DFT results

r2SCAN gives NbGe (Immm) (+1.5% uniaxial strain parallel to [100]) an average DOS within approximately ±0.2 eV of the Fermi level of 0.266 states/eV per atom, a mean Fermi speed of 3.492 10⁵ m/s, an elastic strain energy of 1.760 meV/atom and a uniaxial normal stress (compression negative) of 2.293 GPa.
rev-vdW-DF2 predicts that WMnGaC (P-6m2) has an average DOS within approximately ±0.2 eV of the Fermi level of 0.608 states/eV per atom, a DOS spin polarization near E_F of -16.17 % and a largest atomic spin magnetic moment of 1.447 Bohr magnetons.
PBEsol predicts that Co3Cu (P-6m2) has an average DOS within approximately ±0.2 eV of the Fermi level of 0.986 states/eV per atom, a mean Fermi speed of 2.760 10⁵ m/s, a DOS spin polarization near E_F of -65.36 % and a largest atomic spin magnetic moment of 1.564 Bohr magnetons.
HSE06 gives Pd2PtB2 (C2) an average DOS within approximately ±0.2 eV of the Fermi level of 0.106 states/eV per atom.
HSE06 gives Ni2CuIn (P4/mmm) an average DOS within approximately ±0.2 eV of the Fermi level of 0.236 states/eV per atom.
LDA predicts that FeV2Si2 (P4/mbm) has an average DOS within approximately ±0.2 eV of the Fermi level of 0.755 states/eV per atom, a DOS spin polarization near E_F of -24.46 % and a largest atomic spin magnetic moment of 1.257 Bohr magnetons.
LDA gives BaRh3Zn2 (P6/mmm) (remark: doubtful: the average over energy may be far from the value at the Fermi level itself, and can even change the other way) an average DOS within approximately ±0.2 eV of the Fermi level of 1.089 states/eV per atom.
r2SCAN+SOC gives ordered TaGa0.75Al0.25 (Pmm2) an average DOS within approximately ±0.2 eV of the Fermi level of 0.209 states/eV per atom.
AM05 predicts that CoSc2O (R-3m) (-3% uniaxial strain parallel to [0001]) has an average DOS within approximately ±0.2 eV of the Fermi level of 0.670 states/eV per atom and a mean Fermi speed of 3.246 10⁵ m/s.
BEEF-vdW predicts that Sn3S3Se2Te (P3m1) (remark: doubtful: the average over energy may be far from the value at the Fermi level itself, and can even change the other way) has an average DOS within approximately ±0.2 eV of the Fermi level of 0.152 states/eV per atom.
HSE06 gives Y2CoIr2Rh (C2/m) an average DOS within approximately ±0.2 eV of the Fermi level of 0.507 states/eV per atom.
r2SCAN predicts that SrMg2Au2In2 (R-3m) has an average DOS within approximately ±0.2 eV of the Fermi level of 0.369 states/eV per atom.
r2SCAN+rVV10+SOC gives copper germanium telluride (Imm2) (at p = 2 GPa) an average DOS within approximately ±0.2 eV of the Fermi level of 0.133 states/eV per atom.
OFR2 predicts that Ce2N2Cl5 (Cmmm) has an average DOS within approximately ±0.2 eV of the Fermi level of 1.255 states/eV per atom.
HSE06 predicts that LaZn3Al (I4mm) has an average DOS within approximately ±0.2 eV of the Fermi level of 0.315 states/eV per atom.
HSE06 gives Y2Pt3Pd3 (Pmmm) (+3% isotropic strain within the (001) plane) an average DOS within approximately ±0.2 eV of the Fermi level of 0.328 states/eV per atom.